Calculated properties

## the gas-phase dissociative ionization e⁻ + YS → Y⁺ + S + 2 e⁻
CCSD(T)//ωB97X-D3(BJ) results
remark: not checked against measurements; a ground state's spin is unsure
0 K thermochemical limit for the reaction: 11.37 eV

## the gas-phase dissociative ionization e⁻ + InMe(OiPr) → InMe + OiPr⁺ (rearranged) + 2 e⁻
CCSD(T)//ωB97X-D3(BJ) results
remark: not checked against measurements
0 K thermochemical limit for the reaction: 7.63 eV

## gas-phase negative ion formation via e⁻ + SnOCl₂ → SnOCl⁻ + Cl
B2GP-PLYP-D3(BJ)//ωB97X-D3(BJ) results
remark: not checked against measurements
0 K thermochemical limit for the reaction: -0.53 eV

## Ti⁺ + H + 2e⁻ channel of gas-phase TiH electron ionization
ωB97M-V//ωB97X-D3(BJ) results
remark: not checked against measurements
0 K thermochemical limit for the reaction: 8.87 eV

## the gas-phase ion-pair formation e⁻ + PCl2(NEtMe) → PCl2⁻ + NEtMe⁺ (rearranged) + e⁻
CCSD(T)//ωB97X-D3(BJ) results
remark: not checked against measurements
0 K thermochemical limit for the reaction: 6.73 eV

## electron-induced loss of a singly charged fluorine cation from gas-phase MoF₅Cl leaving neutral MoF₄Cl and 2 free electrons
r²SCAN-D4//ωB97X-D3(BJ) results
remark: not checked against measurements
0 K thermochemical limit for the reaction: 21.39 eV

## gas-phase dissociative ionization e⁻ + SiCpMe2 → SiMe2⁺ + Cp + 2 e⁻
B2GP-PLYP-D3(BJ)//ωB97X-D3(BJ) results
remark: not checked against measurements
0 K thermochemical limit for the reaction: 9.74 eV

## gas-phase electron-impact dissociative ionization e + SnCl₃(NSi₂H₆) → SnCl₂(NSi₂H₆)⁺ + Cl + 2e
B2GP-PLYP-D3(BJ)//ωB97X-D3(BJ) results
remark: not checked against measurements
0 K thermochemical limit for the reaction: 11.45 eV